First-principles data

We ran PBEsol on HSE06 geometries on interstitial Sc in diamond cubic Si [Fd-3m, cubic] (charge 0, spin 3/2, about Td symmetry, nucleus: Si with 4 Si at 2.32 to 2.35 Å, 4.82 Å from the atom with the most spin, mean of 4 alike) (remark: the ground state is unsure; sensitive to the k-mesh) and found that its ∫(ρ↑ − ρ↓) dV over the atom's Voronoi cell is 0.016 electrons.